crystal  case  functional  remark  result
a 2-atom Co cluster on bare Si(100), with buckled dimers (p(2×2))  lowest form found, unreacted with the surface  r²SCAN+rVV10  this method missed its lab check; an atom lies within the surface; the flat form isn't level  cluster binding energy per atom vs. separated adatoms on the surface (positive = bound) -0.01 eV; dissociation energy for loss of one atom as an isolated adatom -0.02 eV; per-atom atomisation energy of the adsorbed cluster into gas-phase atoms, leaving the clean slab 3.84 eV
Ir_4 adsorbed on NH-for-N substituted TiN(111) (the next N layer fully replaced by NH)  lowest form found, unreacted with the surface  GGA-PBEsol  the same calculation in r2SCAN+rVV10 missed its lab check; rests on an intact structure that is metastable against reacting with the surface; an idealized termination  cluster binding energy per atom vs. separated adatoms on the surface (positive = bound) 0.64 eV; dissociation energy for loss of one atom as an isolated adatom 1.46 eV; formation energy per atom relative to the bulk metal 3.30 eV; per-atom atomisation energy of the adsorbed cluster into gas-phase atoms, leaving the clean slab 5.07 eV; splitting energy into 2-atom + 2-atom adsorbed clusters 2.63 eV